{"compound": "KLaIn2Cl6", "space_group": "R3", "system": "Br substituting for Cl (site 2 of 2), 1 in 18", "method": "PBEsol", "lattice constant a [Å]": 7.806, "length of lattice vector c [Å]": 19.42, "mean dopant–neighbour distance over the 4 closest atoms [Å]": 3.119, "ΔV/V (per-atom volumes) [%]": 0.774}
{"compound": "Ba2Bi2O2Se3", "space_group": "C2/m", "system": "Mg substituting for Bi, 1 in 6", "method": "SevenNet-l3i5 (machine-learned potential)", "ΔE_sub [eV]": -1.3}
{"compound": "LaIn3Bi2", "space_group": "C2/c, #15", "system": "(0 0 1) surface, 13.8 Å film", "method": "optPBE-vdW", "remark": "doubtful: it includes the strain energy of another functional's geometry", "surface formation energy [J/m²]": 0.4}
{"compound": "Sr2HFCl2", "space_group": "P-4m2, #115", "system": "neutral vacant Sr site, 24-atom cell", "method": "HSE06", "remark": "doubtful", "largest local spin magnetic moment μ_spin [μ_B]": 0.840}
{"compound": "FrGaSSe", "space_group": "P-1, #2", "method": "TASK", "computed band gap [eV]": 4.1}
{"compound": "Ni3Au3InSn5", "space_group": "P3m1, #156", "system": "neutral vacant Ni site (site 2 of 3), 36-atom cell", "method": "r2SCAN", "electronic DOS in a window of about ±0.4 eV centered on the Fermi energy [states/eV per atom]": 0.429}
{"compound": "HfTaMn2", "space_group": "P4/mmm", "system": "(110) surface, 8.7 Å film", "method": "PBEsol", "mean distance to the closest neighbouring atom [Å]": 2.571, "slab thickness d between the centres of the outermost atoms [Å]": 6.783, "min. internuclear distance [Å]": 2.523}
{"compound": "Mn2AuC", "space_group": "R-3m, #166", "system": "(11-20) surface, 5.8 Å film", "method": "WC", "electronic DOS in a window of about ±0.2 eV centered on the Fermi energy [states/eV per atom]": 0.576, "spin polarisation near the Fermi level [%]": -28.46, "largest local spin magnetic moment μ_spin [μ_B]": 3.044}